First-principles data

Calculations on the SiGe₃–amorphous Ga₀.₈Ti₀.₂O₁.₁₆N₀.₂₉ interface with r2SCAN with hybrid band edges (remark: a learned potential made the glass; this method failed its lab check) yield a CBO (Ga₀.₈Ti₀.₂O₁.₁₆N₀.₂₉ relative to SiGe₃) of 0.581 eV and a VBO (hole barrier) of 2.89 eV.
Calculations on the rhombohedral GeTe (11-20)/hexagonal MoSe₂ (0001) interface with r2SCAN+rVV10 yield a work of separation W_sep of 0.29 J/m^2, a d_min (film–substrate) of 3.54 Å and an interface dipole of -0.05 eV.